{"compound": "trigonal AlB₂N₂P", "space_group": "P3m1", "method": "DFT-PBE", "polycrystalline transverse sound velocity [km s⁻¹]": 6.396, "elastic-constant Debye temperature T_D [K]": 995.1}